Calculated properties

| Crystal | Space group | System | Functional | Result | experimental value |
|---|---|---|---|---|---|
| orthorhombic ZrBaSe3 | Pnma | - | r²SCANh | computed minimum direct band gap 1.48 eV; computed electronic band gap E_g with SOC included 1.32 eV; density ρ 5.44 g cm⁻³; decomposition energy ΔE_d (compound minus competing phases) 26 meV/atom | - |
| Al2TaO5 | P-1 | - | DFT (r2SCAN) | formation enthalpy -3.1 eV atom⁻¹ | - |
| Hf4CoPd5Sn4 | P-42m | - | DFT (PBEsol) | formation enthalpy -0.6 eV atom⁻¹ | - |
| Sb2SiS5 | P-1 | - | r²SCAN+rVV10 | mean atomic volume 29 Å³/atom | - |
| CaAs | P-62m | - | r²SCAN+rVV10 | rigidity modulus 33 GPa; E-modulus 82 GPa | - |
| orthorhombic AlCuS2 | Pmc2_1 | - | hybrid DFT (HSE06) | computed minimum direct band gap 2.94 eV | AlCuS2 (chalcopyrite, I-42d): band gap = 3.49 eV (300 K, direct, electroreflectance) |
| rhombohedral Si6B7P7H36 | R3 | - | DD-r²SCANH | E_g^dir − E_g (DD-r2SCANH) 0.01 eV | - |
| rhombohedral Rh6CoFe7 | R-3 | (3-2-12) surface | DFT (r2SCAN) | WF 4.8 eV | - |
| Mg2Ga2O5 | C2/m | - | DFT (r2SCAN) | formation enthalpy -2.5 eV atom⁻¹ | - |
| tetragonal Hg2Pd | P4/mmm | - | r²SCAN+rVV10 | formation enthalpy -0.2 eV atom⁻¹ | - |
| cubic In2Tl4Se5 | P4_132 | - | HSE06+D3 | mean atomic volume 33 Å³/atom | - |
| FeCuGa | P63/mmc | (10-10) surface | DFT (r2SCAN) | γ_surf 1.8 J m-2 | - |
| tetragonal CoSrSb2S5 | I4/mcm | - | DFT (r2SCAN) | largest site-resolved magnetic moment 2.25 Bohr magnetons; saturation magnetization 0.00 T; ferromagnetic stabilization energy relative to the lowest competing magnetic order -31 meV per magnetic atom | - |
| orthorhombic AlTe2I | I2_12_12_1 | - | DFT (r2SCAN) | net magnetic moment μ 0.0 μ_B/atom | - |
| rhombohedral GaCo4Mn2 | R-3m | - | DFT (r2SCAN) | magnitude of the spin polarization at the Fermi level 4 % | - |
| monoclinic Sc5Ge2 | C2/c | - | DFT (r2SCAN) | mean atomic volume 22 Å³/atom | - |
| tetragonal CaNa4TeI4 | I4/mmm | - | DFT (r2SCAN) | density ρ 3.83 g cm⁻³; decomposition energy ΔE_d (compound minus competing phases) 19 meV/atom; atomisation energy per atom 2.92 eV atom⁻¹ | - |
| cubic In2Ru3La5 | I2_13 | - | DFT (r2SCAN) | mean atomic volume 26 Å³/atom | - |
| Li2GeIrO6 | P2221 | - | DFT (r2SCAN) | mean atomic volume 10 Å³/atom | - |
| monoclinic NiLuO3 | P2_1/c | - | r²SCAN+U | density ρ 9.10 g cm⁻³; decomposition energy ΔE_d (compound minus competing phases) -5 meV/atom | - |
| monoclinic FeRbSe2 | C2/c | - | DFT (r2SCAN) | largest site-resolved magnetic moment 3.51 Bohr magnetons; saturation magnetization 0.00 T; ferromagnetic stabilization energy relative to the lowest competing magnetic order -372 meV per magnetic atom | - |
| Nb5Fe3 | I4/mcm | - | DFT (r2SCAN) | formation enthalpy 0.1 eV atom⁻¹ | - |
| Cu4WO5 | P4/nmm | - | DFT (r2SCAN) | formation enthalpy -1.1 eV atom⁻¹ | - |
| cubic TiCaO3 | - | - | DFT (r2SCAN) | net magnetic moment μ 0.0 μ_B/atom | - |
| tetragonal MoN7 | P4mm | - | DFT (PBEsol) | mean atomic volume 21 Å³/atom | - |
| monoclinic FeMn3BaF11 | C2 | - | hybrid DFT (HSE06) | computed minimum direct band gap 2.20 eV | - |
| CrB4 | Pnnm | - | DFT (r2SCAN) | computed E_g 0.0 eV | - |
| AlTi2N MAX phase | - | (0001) surface | DFT (r2SCAN) | γ_surf 2.4 J m-2 | - |
| orthorhombic ZrHfSr4O8 | Cmmm | - | DFT (r2SCAN) | mean atomic volume 15 Å³/atom | - |
| orthorhombic W6B | Cmcm | - | DFT (r2SCAN) | decomposition energy ΔE_d (compound minus competing phases) 12 meV/atom; total density of states (TDOS) at E_F 0.38 per eV per atom | - |
| cubic Be4VTi | F-43m | - | DFT (r2SCAN) | formation enthalpy -0.3 eV atom⁻¹ | - |
| tetragonal Tc2CuLaO6 | P4_2/nmc | - | r²SCAN+U | rigidity modulus 86 GPa; E-modulus 225 GPa | - |